Task: estimate the r²SCAN result for Ca2Pd4Ga3Al (space group P-4m2).
Answer: ε2^inter(0.5 eV) 109, ε2^inter(0.75 eV) 57, ε2^inter(1 eV) 39, ε2^inter(1.25 eV) 27, ε2^inter(1.5 eV) 23 and ε2^inter(2 eV) 10

Q: What does r²SCAN give for the V-Fe-Ir compound V5FeIr4 (space group P4/mmm)?
A: The ε2^inter(0.5 eV) is 76, the ε2^inter(0.75 eV) is 55, the ε2^inter(1 eV) is 32, the ε2^inter(1.25 eV) is 30, the ε2^inter(1.5 eV) is 31 and the ε2^inter(2 eV) is 30.

Task: estimate the r²SCAN result for the Ba-Mg-In compound Ba2Mg5In5 (space group Pmmm).
Answer: ε2^inter(0.5 eV) 83, ε2^inter(0.75 eV) 48, ε2^inter(1 eV) 34, ε2^inter(1.25 eV) 31, ε2^inter(1.5 eV) 29 and ε2^inter(2 eV) 18

Q: What does r²SCAN give for thorium rhodium boride (ThRh4B4) (space group P42/nmc)?
A: The ε2^inter(3 eV) is 13 and the ε2^inter(5 eV) is 11.

Task: estimate the r²SCAN result for Ca2AgAl (space group P4/mmm).
Answer: ε2^inter(0.5 eV) 30, ε2^inter(0.75 eV) 25, ε2^inter(1 eV) 9.3, ε2^inter(1.25 eV) 5.2, ε2^inter(1.5 eV) 4.6 and ε2^inter(2 eV) 8.0

Q: What does r²SCAN give for HfCoRhAl (space group F-43m)?
A: The ε2^inter(0.5 eV) is 34, the ε2^inter(0.75 eV) is 21, the ε2^inter(1 eV) is 18, the ε2^inter(1.25 eV) is 13, the ε2^inter(1.5 eV) is 13 and the ε2^inter(2 eV) is 15.

Task: estimate the r²SCAN result for hafnium zirconium nitride (Hf2Zr2N3) (space group C2/m).
Answer: ε2^inter(3 eV) 11 and ε2^inter(5 eV) 4.6

Q: What does r²SCAN give for ordered ZrSn0.5Ge0.5Te (space group P-4m2)?
A: The ε2^inter(0.5 eV) is 18, the ε2^inter(0.75 eV) is 5.9, the ε2^inter(1 eV) is 9.5, the ε2^inter(1.25 eV) is 16, the ε2^inter(1.5 eV) is 20 and the ε2^inter(2 eV) is 18.

Task: estimate the r2SCAN+rVV10 result for copper tin telluride (CuSnTe2) (space group P2/m).
Answer: ε2^inter(0.5 eV) 29, ε2^inter(0.75 eV) 22, ε2^inter(1 eV) 16, ε2^inter(1.25 eV) 15, ε2^inter(1.5 eV) 14 and ε2^inter(2 eV) 15

Q: What does r²SCAN give for the Ca-Pd-Pt-Al compound Ca2Pd3PtAl4 (space group P-4m2)?
A: The ε2^inter(0.5 eV) is 124, the ε2^inter(0.75 eV) is 62, the ε2^inter(1 eV) is 42, the ε2^inter(1.25 eV) is 23, the ε2^inter(1.5 eV) is 17 and the ε2^inter(2 eV) is 8.5.

Q: What does r²SCAN give for the Sc-Ru-Pt compound Sc6RuPt5 (space group Cmmm)?
A: The ε2^inter(3 eV) is 5.9 and the ε2^inter(5 eV) is 17.

Q: What does r²SCAN give for the Y-Zr compound YZr2 (space group Cmcm)?
A: The ε2^inter(3 eV) is 15 and the ε2^inter(5 eV) is 5.8.

Q: What does r²SCAN give for ordered Zr0.25Ti0.75Ru (space group Pmmm)?
A: The ε2^inter(3 eV) is 28 and the ε2^inter(5 eV) is 16.

Q: What does r²SCAN give for nickel silicide (Ni5Si3) (space group I4cm)?
A: The ε2^inter(0.5 eV) is 61, the ε2^inter(0.75 eV) is 34, the ε2^inter(1 eV) is 27, the ε2^inter(1.25 eV) is 24, the ε2^inter(1.5 eV) is 27 and the ε2^inter(2 eV) is 20.

Q: What does r²SCAN give for Ni8GeAs2 (space group C2/m)?
A: The ε2^inter(0.5 eV) is 65, the ε2^inter(0.75 eV) is 49, the ε2^inter(1 eV) is 36, the ε2^inter(1.25 eV) is 33, the ε2^inter(1.5 eV) is 26 and the ε2^inter(2 eV) is 17.

Task: estimate the r²SCAN result for the Fe-Ni compound Fe3Ni (space group Immm).
Answer: ε2^inter(3 eV) 14 and ε2^inter(5 eV) 5.7